PW91 predicts that Ba3In2O5Cl2 [#139] has a calculated E_gap of 1.36 eV.

PBEsol gives HgMg3S2Se2 [#35] a ΔH_f of -1.02 eV atom⁻¹.

PBE predicts that CoCu3 [I4/mmm] has a net magnetic moment μ of 0.36 μB/atom.

PBE gives MnCoF4 [#35] (+1.6% [010] uniaxial strain) a calculated E_gap of 0.67 eV.